Simulation summary

Q: What does ωB97M-V//ωB97X-D3(BJ) give for gaseous CoF(CO)3 (name: tricarbonylfluorocobalt)?
A: The Co 3d character of the added electron's orbital in the geometry-optimised anion is 67 %, the C 2p character of the added electron's orbital in the geometry-optimised anion is 14 %, the O 2p character of the added electron's orbital in the geometry-optimised anion is 7 %, the F 2p character of the added electron's orbital in the geometry-optimised anion is 5 %, the C 2s character of the added electron's orbital in the geometry-optimised anion is 5 % and the rms radius of the added electron's orbital at the anion equilibrium geometry is 1.4 angstrom.

Task: estimate the ωB97M-V//ωB97X-D3(BJ) result for gaseous CoCl(CO) (name: carbonylchlorocobalt) (remark: spin-contaminated).
Answer: Co 3d character of the added electron's orbital in the geometry-optimised anion 63 %, Co 4s character of the added electron's orbital in the geometry-optimised anion 34 % and rms radius of the added electron's orbital at the anion equilibrium geometry 1.4 angstrom

Q: What does ωB97M-V//ωB97X-D3(BJ) give for gaseous Co(PF3)2 (name: bis(trifluorophosphine)cobalt) (remark: a ground state's spin is unsure; spin-contaminated)?
A: The Co 3d character of the added electron's orbital in the geometry-optimised anion is 92 %, the Co 4s character of the added electron's orbital in the geometry-optimised anion is 6 % and the rms radius of the added electron's orbital at the anion equilibrium geometry is 0.9 angstrom.